First-principles data

r2SCAN meta-GGA gives orthorhombic PdY(101) (Pnma) a surface energy of 1.2 J/m2. r2SCAN+rVV10 gives rhombohedral Mg2N2Ni(0001) (R-3m) a surface energy of 1.1 J/m2. r2SCAN+rVV10 predicts that tetragonal CuPtZn2(101) (I4/mmm) has a surface energy of 1.8 J/m2. r2SCAN meta-GGA gives tetragonal BeFe(100) (P4/mmm) a surface energy of 2.7 J/m2. DFT-LDA gives hexagonal Si2Y(11-20) a surface energy of 0.8 J/m2. r2SCAN+rVV10 gives the (110) surface of ZnIn2SnN4 (Pmn21) a surface energy of 1.6 J/m2. r2SCAN meta-GGA predicts that tetragonal Al2As4GeZn(102) (I-42m) has a surface energy of 0.8 J/m2. r2SCAN+rVV10 gives tetragonal AgAsLi2S4(101) (I-4) a surface energy of 0.5 J/m2. r2SCAN meta-GGA predicts that hexagonal Pd2Ra3(0001) (P6_3/mmc) has a surface energy of 0.2 J/m2. r2SCAN meta-GGA predicts that the (111) surface of CoRuGa2 (Fm-3m) has a surface energy of 1.7 J/m2. r2SCAN meta-GGA predicts that the (0001) surface of Zr2ZnC (P63/mmc) has a surface energy of 1.5 J/m2. r2SCAN+rVV10 gives monoclinic CoRh2S4(13-1) (C2/m) (ISPIN = 1) a surface energy of 1.2 J/m2. r2SCAN+rVV10 gives tetragonal BeSb2Sr2(100) (I-42d) (remark: may be polar) a surface energy of 0.9 J/m2. r2SCAN+rVV10 gives orthorhombic AlInPd4(110) (Pmn2_1) a surface energy of 1.8 J/m2. r2SCAN+rVV10 predicts that rhombohedral HO2Tl(11-20) (R3m) has a surface energy of 0.9 J/m2. r2SCAN meta-GGA gives monoclinic CdCu2GeO4(22-1) (C2/c) a surface energy of 0.7 J/m2. r2SCAN+rVV10 predicts that rhombohedral S2TbTl(0001) (R-3m) (same facet, different termination) (remark: may be polar) has a surface energy of 0.9 J/m2. r2SCAN meta-GGA predicts that hexagonal AlPt2Zr(10-13) (P6_3/mmc) has a surface energy of 1.9 J/m2. r2SCAN+rVV10 gives orthorhombic AcAsCdSe(010) (Pmmn) a surface energy of 0.8 J/m2. r2SCAN meta-GGA predicts that WC-type MoN(0001) (P-6m2) has a surface energy of 1.6 J/m2. r2SCAN meta-GGA predicts that monoclinic O32PdSn7Sr16(010) (P2/m) has a surface energy of 0.8 J/m2. r2SCAN meta-GGA predicts that hexagonal Ga2GeNi3(20-21) (P-6m2) (ISPIN = 1) has a surface energy of 1.7 J/m2. r2SCAN meta-GGA gives orthorhombic NNb2Zn(150) (Cmcm) a surface energy of 1.8 J/m2. r2SCAN meta-GGA predicts that tetragonal Ge3W5(001) (I4/mcm) has a surface energy of 1.7 J/m2.